DFT results

CsNaHfO3 (No. 63), T = 300 K by r²SCAN → median group velocity vg of the heat carriers in the most thermally resistive direction 1.5 km/s, median lifetime of heat-carrying phonons along the direction of lowest thermal conductivity 16 ps
palladium selenite (No. 62), T = 600 K by r²SCAN → median group velocity vg of the heat carriers in the most thermally resistive direction 1.4 km/s, median lifetime of heat-carrying phonons along the direction of lowest thermal conductivity 7.0 ps
BiSiTe3 (No. 162), T = 600 K by r²SCAN+rVV10 → median group velocity vg of the heat carriers in the most thermally resistive direction 0.87 km/s, median lifetime of heat-carrying phonons along the direction of lowest thermal conductivity 28 ps
CsSmCdTe3 (No. 63), T = 300 K by r²SCAN+rVV10 → median speed of heat-carrying phonons along the highest-κ direction 1.1 km/s, median relaxation time τ of the heat carriers in the direction of maximum thermal conductivity 12 ps
Ba2TaMoN5 (No. 36), T = 300 K by r²SCAN → median speed of heat-carrying phonons along the highest-κ direction 1.7 km/s, median relaxation time τ of the heat carriers in the direction of maximum thermal conductivity 4.5 ps
La2MgO2Se2 (No. 115), T = 600 K by r²SCAN → median speed of heat-carrying phonons along the highest-κ direction 1.7 km/s, median relaxation time τ of the heat carriers in the direction of maximum thermal conductivity 3.8 ps
CaNiRuO6 (No. 5), T = 600 K by r²SCAN+U → median speed of heat-carrying phonons along the highest-κ direction 2.9 km/s, median relaxation time τ of the heat carriers in the direction of maximum thermal conductivity 2.3 ps
Ba3Sc2O5S (No. 123), T = 300 K by r²SCAN → median speed of heat-carrying phonons along the highest-κ direction 2.3 km/s, median relaxation time τ of the heat carriers in the direction of maximum thermal conductivity 4.1 ps
Sr3SbN (P63/mmc), at 600 K by r²SCAN+rVV10 → median speed of heat-carrying phonons along the highest-κ direction 2.8 km/s, median relaxation time τ of the heat carriers in the direction of maximum thermal conductivity 1.6 ps
CsZn4As3 (No. 123), T = 300 K by r²SCAN → median group velocity vg of the heat carriers in the most thermally resistive direction 1.1 km/s, median lifetime of heat-carrying phonons along the direction of lowest thermal conductivity 13 ps
Ba2InSbO (No. 11), T = 300 K by r²SCAN+rVV10 → median group velocity vg of the heat carriers in the most thermally resistive direction 1.2 km/s, median lifetime of heat-carrying phonons along the direction of lowest thermal conductivity 14 ps
BaZnGeSe4 (No. 40), T = 300 K by r²SCAN+rVV10 → median speed of heat-carrying phonons along the highest-κ direction 1.4 km/s, median relaxation time τ of the heat carriers in the direction of maximum thermal conductivity 14 ps
Ga4SiO8 (No. 12), T = 300 K by r²SCAN → median group velocity vg of the heat carriers in the most thermally resistive direction 2.9 km/s, median lifetime of heat-carrying phonons along the direction of lowest thermal conductivity 12 ps
calcium stannate (No. 63), T = 600 K by r²SCAN → median speed of heat-carrying phonons along the highest-κ direction 3.5 km/s, median relaxation time τ of the heat carriers in the direction of maximum thermal conductivity 2.2 ps
Zr2SeS3 (No. 31), T = 300 K by r²SCAN+rVV10 → median speed of heat-carrying phonons along the highest-κ direction 3.0 km/s, median relaxation time τ of the heat carriers in the direction of maximum thermal conductivity 20 ps
InSiTe3 (No. 12), T = 600 K by r²SCAN+rVV10 → median speed of heat-carrying phonons along the highest-κ direction 1.8 km/s, median relaxation time τ of the heat carriers in the direction of maximum thermal conductivity 8.5 ps